First-principles data

rev-vdW-DF2 predicts that Al(N(CH3)2) adsorbed on Al-terminated θ-CuAl2(001) precovered with 13.7 O per nm² (1.46 nm² cell) (remark: the surface itself rearranges; the layer rearranges into a lower form than its reference; may include a further rebuilding of the surface) has a shortest bond from adsorbate Al to surface Al of 2.62 Å, a Al-N bond length within the adsorbate of 1.77 Å and a C-N bond length within the adsorbate of 1.45 Å.

rev-vdW-DF2 predicts that Al(CH<sub>3</sub>)Br<sub>2</sub> on the Al/Sc-terminated (111) surface of Al<sub>3</sub>Sc (remark: some starts fell apart, so it may be short-lived) has a shortest bond from adsorbate Al to surface Al of 2.65 Å, a shortest bond from adsorbate Al to surface Sc of 3.15 Å, a shortest bond from adsorbate Br to surface Sc of 2.79 Å, a shortest bond from adsorbate Br to surface Al of 2.99 Å, a longest Al-Br bond length within the adsorbate of 2.61 Å and a Al-C bond length within the adsorbate of 1.96 Å.